{"formula": "ZnInGa", "sg": "P-1", "xc": "hybrid DFT (HSE06)", "volume [Å³/atom]": 20.3}
{"formula": "orthorhombic ordered Zn0.25Cd0.75S0.25Se0.5Te0.25", "sg": "Amm2", "xc": "DFT (PBEsol)", "mean separation ⟨d⟩ between zinc and its 4 closest neighbors [Å]": 2.489}
{"formula": "trigonal FeCo6Pd", "sg": "P3m1", "xc": "HSE12", "remark": "doubtful: the run may have ended in a false, metastable or unconverged electronic or spin state", "DOS near EF (about ±0.2 eV) [states/eV per atom]": 0.188, "spin polarization near EF [%]": 10.67}
{"formula": "monoclinic Y3Co2Sn3", "sg": "C2/m", "xc": "DFT (PBEsol)", "volume [Å³/atom]": 21.6}
{"formula": "hexagonal Ti2MoC2Si", "sg": "P-6m2", "case": "V_Ti (q = 0) (3-fold site), 48-atom simulation cell, with respect to the elemental phases", "xc": "MACE-MPA-0 (machine-learned potential)", "formation enthalpy [eV]": 4.86}
{"formula": "Mg2CdHgZn2Te6", "sg": "C2", "xc": "DFT (r2SCAN)", "hole effective mass (harmonic mean over directions) [m0]": 0.287, "ΔE_mix vs. Imm2 MgHgZnTe3 and Imm2 MgCdZnTe3 [meV/atom]": 0.356}
{"formula": "tetragonal Mg14AgIn", "sg": "P4/mmm", "xc": "DFT (r2SCAN)", "a [Å]": 6.260, "cell length c [Å]": 8.959}
{"formula": "rhombohedral PtCu6", "sg": "R-3m", "xc": "DFT (r2SCAN)", "a [Å]": 4.086, "cell length c [Å]": 17.61, "mass per unit volume [g cm⁻³]": 11.28, "⟨dNN⟩ [Å]": 2.440, "minimum atomic pair distance r_min [Å]": 2.401}
{"formula": "tetragonal ScZr9In2", "sg": "P4/mmm", "case": "Sc_In (q = 0), 24-atom simulation cell, with respect to the elemental phases", "xc": "hybrid DFT (HSE06)", "remark": "doubtful: it includes the strain energy of another functional's geometry", "formation enthalpy [eV]": 1.46}
{"formula": "GeSb3", "sg": "R-3m", "xc": "DFT (LDA)", "maximum zone-centre phonon frequency ω_max of the modelled cell [1/cm]": 156.6}
{"formula": "Hf4GeSi", "sg": "I422", "case": "neutral Ge vacancy, 24-atom cell, from the pure elements", "xc": "PET-OMAD-S (machine-learned potential)", "formation enthalpy [eV]": 3.31}
{"formula": "triclinic PbCdBr2I2", "sg": "P-1", "xc": "hybrid DFT (HSE06)", "calculated energy gap [eV]": 3.36}